Calculated properties

compound & space group & system & theory & remark & result \\
\hline
unsupported (001) nanosheet comprising 6 cationic layers of orthorhombic Pca21-Hf0.5Zr0.5O2 & - & polar axis c, Hf and Zr in alternate planes, 1×2 cell, with 2 × (OH⁻ added on the positive face and H⁺ added on the negative face), doped with 2 Y for Hf and 1 O vacancy per 53 Å² cell, dopants in the outermost cation layer at the polarization's negative face & r2SCAN+rVV10 & this method missed its lab check; the doped film is only metastable with the dopants in the middle; includes a lasting rearrangement of the host with the dopants in the middle & energy change on moving Y from the middle of the film to this layer (negative if favorable) -0.427 eV per Y \\
amorphous phase of In-Ga-Zn-O with 2:3:1 cation stoichiometry & - & Ga atom (bonded to 4 O at 1.81 to 1.91 Å), defect-free, melt-quenched sample 1 & r2SCAN with semicore states & such values missed their lab check; a learned potential made the glass; the sign means little, as η is near 1 & NQCC C_Q for Ga-71 -10.5 MHz \\
single gas-phase pair of neutral Kr and Sb atoms & - & most stable electronic state found within the spin-unrestricted approach & scalar-relativistic r2SCAN & - & number of spin-up minus spin-down electrons with the atoms 3.5 Å apart 3; number of spin-up minus spin-down electrons with the atoms 3.75 Å apart 3 \\
α-quartz SiO2(0001) with 9.7 geminal silanols per nm² & - & etch step (*O)Si(OH)3 + H2O(g) + NH3(g) → *OH + NH3(g) + Si(OH)4(g) (H2O breaking the last Si-O back bond, with NH3 as the proton's relay; once the site has reacted with 1 H2O), 1.44 nm² cell & HSE06-D3(BJ)//r2SCAN+rVV10 with a ωB97M-V cluster correction & not checked against measurements & total binding energy of the two coadsorbed reactants relative to the free molecules and surface (negative if bound) -1.13 eV \\
bare tungsten(110) & - & reaction Ta(NtBu)(NMe2)3 → Ta(NtBu)(NMe2)2* + NMe2* (Ta(NtBu)(NMe2)3 = (tert-butylimido)tris(dimethylamido)tantalum), A = 1.13 nm², P = 10 Pa & transition-state theory on rev-vdW-DF2//r2SCAN+rVV10 & this method missed its lab check on sticking probabilities; the product can fall back, so it assumes a further step that takes 1 s & base-10 logarithm of the per-site net rate in s⁻¹ at 150 °C, assuming no competing reactions 4.0; base-10 logarithm of the per-site net rate in s⁻¹ at 250 °C, assuming no competing reactions 3.8; base-10 logarithm of the per-site net rate in s⁻¹ at 350 °C, assuming no competing reactions 3.5; base-10 logarithm of the per-site net rate in s⁻¹ at 450 °C, assuming no competing reactions 3.2 \\
InGaZnO4 (amorphous, low density, 5.53 g/cm³) & - & In atom (bonded to 5 O; 3.06 Å from the defect) at interstitial H (charge +1; as a hydroxyl; nearest metals In at 2.6 Å, Zn at 2.7 Å, In at 2.8 Å, Ga at 3.0 Å and In at 3.1 Å) & r2SCAN & not checked against measurements; a learned potential made the glass; without the cell's charged background, about 0.2 eV higher per unit of positive charge; with the core hole its sign may differ & initial-state In 1s binding energy relative to the average for indium in the defect-free film 0.33 eV; initial-state In 1s core-level binding energy shift relative to the same atom in the defect-free structure 0.12 eV \\
clean (0001) surface of ruthenium & - & band of the skeletal bend at N bonded to two C and two Ru (mixed with the skeletal bend at Ru bonded to N and 9 Ru; the 3rd highest in wavenumber of 3 such; one mode per cell) at the reacting site before the step NMe2* + H* → HNMe2 (earlier: HNMe2 dissociates at a bond to H), cell area 1.0 nm² & r2SCAN+rVV10 & such values missed their lab check in r2SCAN+rVV10 & harmonic vibrational frequency 303 1/cm; harmonic wavenumber ν̃ of the deuterated analogue (D instead of H) 278 1/cm \\
alpha-Ga2O3 & R-3c & Hf on Ga's site, in the growth that favours it most, with chemical potentials relative to the elements of -4.74 eV for Hf and -0.17 eV for Ga & r2SCAN with HSE06 band edges & not checked against measurements & defect formation energy at the valence band maximum (q = +1) -2.57 eV; defect formation energy at mid-gap -0.25 eV \\
gaseous PdH(acac)⁻ & - & doublet, anion of: (acetylacetonato)hydridopalladium & ωB97X-D3(BJ) & - & vibrational zero-point energy 3.206 eV \\
single gas-phase pair of neutral Al and Zr atoms & - & lowest electronic state found, classical scattering, repulsive part of the potential, Zr projectile on a stationary Al target, lab-frame energy & scalar-relativistic r2SCAN & not checked against measurements & nuclear stopping cross section at 438 eV 592 eV Å²; nuclear stopping cross section at 1314 eV 1010 eV Å²; nuclear stopping cross section at 4381 eV 1600 eV Å²; nuclear stopping cross section at 13143 eV 2260 eV Å² \\
gas-phase reaction CI4 → CI3 + I & - & - & a collision-limit estimate on ωB97M(2)//PBE0-D3(BJ) & not checked against measurements & common logarithm of an upper bound on the high-pressure-limit rate constant in s⁻¹ at 200 °C -0.2; common logarithm of an upper bound on the high-pressure-limit rate constant in s⁻¹ at 300 °C 2.9; common logarithm of an upper bound on the high-pressure-limit rate constant in s⁻¹ at 400 °C 5.1 \\
gas-phase dissociative ionization e⁻ + ZrF(NMe2) → Zr(NMe2)⁺ (rearranged) + F + 2 e⁻ & - & - & ωB97M-V//ωB97X-D3(BJ) & not checked against measurements; a ground state's spin is unsure & Eth (thermochemical, 0 K) 12.34 eV \\
beta-SiC & - & point defect B(C), q = -1, defect density 1×10²⁰ cm⁻³, without phonon-carrier scattering & HSE06 (partly with r2SCAN force constants) + T-matrix and Boltzmann transport & the same calculation in r2SCAN missed its lab check on dopants that give free carriers; the change in the bonds probably reaches beyond the atoms calculated & lattice thermal conductivity at 300 K with defect scattering from the mass difference only 540 W m⁻¹ K⁻¹ \\
splitting of CoO(CH2CHCH2)* into co-products CoO* and CH2CHCH2* on the (0001) face of cobalt & - & - & harmonic transition-state theory on RPBE//rev-vdW-DF2 & - & log10(kf/s⁻¹) at 200 °C 3.3; log10(kf/s⁻¹) at 300 °C 5.0; log10(kf/s⁻¹) at 400 °C 6.2; log10 kb (s⁻¹ per site, unit coverages) at 300 °C 8.3 \\
reaction TiCpNCl2* → TiCpCl2* + N* on N/Ti-terminated TiN(100) & - & - & rev-vdW-DF2 & DFT didn't follow the whole path & length of the breaking Ti-N bond in the transition state 2.08 Å; abs(ν_imag) at the TS, rigid slab 33 1/cm; Bader charge on the adsorbate in the transition state (net) -1.00 e; ΔZPE‡ (forward) 0.00 eV \\
amorphous gallium zinc oxide with an atomic Ga:Zn ratio of 1:1 & - & O atom (bonded to 3 Zn at 1.84 to 1.94 Å), defect-free, melt-quenched sample 1 & LAK on r2SCAN geometries & such values missed their lab check; a learned potential made the glass & NQCC C_Q for ¹⁷O 3.68 MHz \\